Calculations on the surface step CCHO* + O* → CCO* + OH* on the (111) face of molybdenum with harmonic transition-state theory on r2SCAN+rVV10//rev-vdW-DF2 (remark: the same calculation in rev-vdW-DF2 missed its lab check on barriers) yield a lg(k_f/s⁻¹) at 200 °C, site-normalised, unit coverages of 0.5, a lg(k_f/s⁻¹) at 300 °C, site-normalised, unit coverages of 2.7, a lg(k_f/s⁻¹) at 400 °C, site-normalised, unit coverages of 4.2 and a log10 of the backward rate constant in site⁻¹ s⁻¹ at 300 °C and unit coverages of 4.6.
With harmonic transition-state theory on optB88-vdW//rev-vdW-DF2, we obtain for the reaction CH2C(C)CCCH* → CH2C(C)C* + CHC* on Ru(10-15) (remark: the same calculation in rev-vdW-DF2 missed its lab check on barriers) a log10(k_f/s⁻¹) at 200 °C of 1.7, a log10(k_f/s⁻¹) at 300 °C of 3.7, a log10(k_f/s⁻¹) at 400 °C of 5.0 and a log10 of the backward rate constant in site⁻¹ s⁻¹ at 300 °C and unit coverages of -2.1.
With harmonic transition-state theory on optB88-vdW//rev-vdW-DF2, we obtain for the reaction Ir(CH2CHCH2)3* → Ir(CH2CHCH2)2(CH2CCH2)* + H* on Ir(211) (remark: the same calculation in rev-vdW-DF2 missed its lab check on barriers) a log10(k_f/s⁻¹) at 200 °C of 0.1, a log10(k_f/s⁻¹) at 300 °C of 2.3, a log10(k_f/s⁻¹) at 400 °C of 3.9, a log10 of the backward rate constant in site⁻¹ s⁻¹ at 300 °C and unit coverages of -6.3 and a log10 of the reactive sticking coefficient at 300 °C of 0.0.
With harmonic transition-state theory on r2SCAN+rVV10//rev-vdW-DF2, we obtain for the reaction Al(CH3)F2* → Al(CH3)F* + F* on Rh(111) (remark: the same calculation in rev-vdW-DF2 missed its lab check on barriers; the saddle has no imaginary mode on a rigid slab; the slab's lower magnetic state isn't used) a log10(k_f/s⁻¹) at 200 °C of 1.1, a log10(k_f/s⁻¹) at 300 °C of 3.2, a log10(k_f/s⁻¹) at 400 °C of 4.8, a log10 of the backward rate constant in site⁻¹ s⁻¹ at 300 °C and unit coverages of 9.5 and a log10 of the reactive sticking coefficient at 300 °C of -0.2.
Calculations on the elementary step SiBrCl3* → SiCl3* + Br* over the silicon-terminated (021) facet of C49-phase TiSi2 (axis convention a < c < b) with harmonic transition-state theory on optB88-vdW//rev-vdW-DF2 (remark: the same calculation in rev-vdW-DF2 missed its lab check on barriers; the saddle is mainly another motion than the bond's breaking) yield a log10(k_f/s⁻¹) at 200 °C of 6.8, a log10(k_f/s⁻¹) at 300 °C of 7.8, a log10(k_f/s⁻¹) at 400 °C of 8.5, a log10 of the backward rate constant in site⁻¹ s⁻¹ at 300 °C and unit coverages of -3.4 and a log10 of the reactive sticking coefficient at 300 °C of -4.9.